DFT results

crystal & symmetry & system & method & remark & formation energy E_f [eV] \\
\hline
Cs2KIrH6 & Fm-3m & neutral K-on-Cs antisite, 40-atom cell, from the pure elements & vdW-DF2 & - & 0.12 \\
NaIrS2 & P-3m1 & neutral Li interstitial, 36-atom cell, from the pure elements & HSE06 hybrid DFT & doubtful: it includes the strain energy of another functional's geometry & 1.15 \\